{"compound": "Hg₂CuPd₂", "space_group": "Cmmm", "method": "r²SCAN", "volumetric mass density [g cm⁻³]": 13.13, "cohesive energy of the solid [eV/atom]": 2.72, "electronic DOS g(EF) [per eV per atom]": 0.328}